Zn3Sb4O6F6 in I-43m, no. 217, (310) surface plane, terminated by O (out of O2F2), with Sb, Sb, OF2 (out of O2F2), ZnO2, O2F (out of O2F2) and Sb beneath, from the bulk band edges by DFT (r2SCAN) → VBM depth below vacuum 7.0 eV
2H-BaMnO3 in P6_3/mmc, no. 194, (21-30) surface plane, O-terminated, with O, Ba and O beneath by r2SCAN+U → surface formation energy 0.9 J/m^2
Sr3Sc2O6 in I4/mmm, (103) surface, ending in Sr over 2 O by DFT (r2SCAN) → Sr surface-atom displacement along the outward normal, referenced to the slab center -0.42 Å
Ba2Zn3As2O2 in I4/mmm, no. 139, (105) surface plane, terminated by half a plane of O, with Zn beneath by DFT (r2SCAN) → theoretical surface band gap 0.48 eV
MgO in Fm-3m, interstitial N, in the growth that favours it most by r2SCAN with HSE06 band edges → ΔH_f (E_F = E_VBM + E_g/2) 7.40 eV
C8H6Br2CdN4 in Cmcm, no. 63, (110) surface plane, terminated by 2 Br (out of CNBr2), with Cd beneath, from the bulk band edges by hybrid DFT (HSE06) → CBM depth below vacuum 5.3 eV
Ba-In-Ga-Al compound Ba2InGa4Al3 in P-4m2, no. 115, (100) surface plane, BaGa2Al2-terminated, with BaInGa2Al beneath by DFT (r2SCAN) → WF 3.5 eV
Ca0.875Sr0.125SiO3 in P-1, no. 2, statistically disordered mixed crystal by DFT (r2SCAN) → E_f -3.3 eV per atom